First-principles data

[PET-OMat-S (machine-learned potential)] Pb2CuS3 (space group P-6): lowest optical phonon frequency at Γ (imaginary shown as negative) = -77.12 cm⁻¹
[SevenNet-0 (machine-learned potential)] Sc3C2I (space group P-3m1): lowest optical phonon frequency at Γ (imaginary shown as negative) = 68.00 cm⁻¹
[DFT-PBEsol] Ti2InC (space group P63/mmc): lowest optical phonon frequency at Γ (imaginary shown as negative) = 67.45 cm⁻¹
[DFT-r2SCAN] GaN6Sc5 (space group P4/mmm), fixed Sc5InN6 cell: lowest optical phonon frequency at Γ (imaginary shown as negative) = -134.1 cm⁻¹
[MACE-MPA-0 (machine-learned potential)] CoNi4Si10 (space group R-3m): lowest optical phonon frequency at Γ (imaginary shown as negative) = 58.29 cm⁻¹
[SevenNet-l3i5 (machine-learned potential)] N5VW4 (space group I4/m): lowest optical phonon frequency at Γ (imaginary shown as negative) = 28.29 cm⁻¹
[PBE+D3(BJ)-ATM] scandium phosphate (space group I-4), fixed AlPO4 cell: lowest optical phonon frequency at Γ (imaginary shown as negative) = 107.1 cm⁻¹
[DFT-PBEsol] O5SnW (space group Pmc2_1), +1% axial strain in the [001] direction: lowest optical phonon frequency at Γ (imaginary shown as negative) = 37.44 cm⁻¹, ⟨ε∞⟩ = 3.846, directionally averaged long-wavelength refractive index = 1.961